Computed values

Calculations on a BMg3N3(1 0 0) slab (P4/mmm) (terminated by a half-occupied layer of Mg2N, with MgBN2 beneath, from the bulk band edges) with DFT-r2SCAN yield an electron affinity of 2.3 eV.
With DFT-HSE06, we obtain for the (001) surface of Ba3Sb2O6 (P-1) (ending in Ba over Sb, from the bulk band edges) an electron affinity of 0.5 eV.
Calculations on an Al2Ca2O7Si(0 0 1) slab (P21) (O-terminated, with CaSiO beneath, from the bulk band edges) with DFT-HSE06 yield an electron affinity of 2.7 eV.
With DFT-HSE06, we obtain for a C20H32CdN4O6S2(0 1 -1) slab (P-1) (terminated by H (out of C2O2NH2), with H, 2 H (out of NH2), C2H (out of C3H3), CH2 (out of C3H3), N (out of NH2), 3 H, H, H, C2O2NH (out of C2O2NH2) and C2OH2 beneath, from the bulk band edges) an electron affinity of 1.9 eV.
Calculations on an ordered In0.75Al0.25As(2 1 0) slab (P-43m) (As-terminated, with 2 In beneath, from the bulk band edges) with r²SCAN+rVV10 yield an electron affinity of 4.0 eV.
With DFT-r2SCAN, we obtain for the (11-1) surface of Zn2Si2AsP3 (C2) (ending in ZnP over SiP, from the bulk band edges) an electron affinity of 4.0 eV.
Calculations on the (010) surface of orthorhombic Y2Mo3O12 (Pbcn) (ending in 2 O over 2 O, Mo and 2 Mo, from the bulk band edges) with DFT-HSE06 yield an electron affinity of 5.1 eV.
With r²SCAN+rVV10, we obtain for the (101) surface of Cs2MgCl4 (Pnma) (ending in 2 Cl over Cs and Cl, from the bulk band edges) an electron affinity of 1.3 eV.
With DFT-r2SCAN, we obtain for a FeSSb(1 0 0) slab (P21/c) (Sb-terminated, with Fe beneath, from the bulk band edges) an electron affinity of 4.0 eV.
With DFT-HSE06, we obtain for the (001) surface of Cu2Al2Te3S (C2) (ending in Cu over Te, from the bulk band edges) an electron affinity of 3.3 eV.
Calculations on a C24H32CuN4O6(1 1 1) slab (P-1) (H-terminated, with a half-occupied layer of H, C (out of CH), C (out of CH), H, a half-occupied layer of C, C, H, H (out of CH), H (out of CH), C, CO, a half-occupied layer of H and C2H3ON beneath, from the bulk band edges) with DFT-HSE06 yield an electron affinity of 2.4 eV.
With r²SCAN+rVV10, we obtain for the (101) surface of Ba4P2O (I4/mmm) (ending in half a plane of BaO over Ba, from the bulk band edges) an electron affinity of 1.3 eV.
Calculations on the (100) surface of CaTiSiO5 (C2/c) (ending in O over O and CaTiSiO, from the bulk band edges) with DFT-r2SCAN yield an electron affinity of 3.9 eV.
Calculations on an ordered Mg0.25Hg0.25Cd0.5S(0 0 1) slab (I-42m) (terminated by a half-occupied layer of Cd, with 2 S beneath, from the bulk band edges) with DFT-HSE06 yield an electron affinity of 4.0 eV.
Calculations on the (010) surface of Ba2NbN3 (C2/c) (ending in 2 Ba over 2 N, 2 Ba and 2 N, from the bulk band edges) with DFT-r2SCAN yield an electron affinity of 0.0 eV.
With DFT-r2SCAN, we obtain for the (110) surface of CsH3P2O6 (P-1) (ending in P over CsO, from the bulk band edges) an electron affinity of -0.1 eV.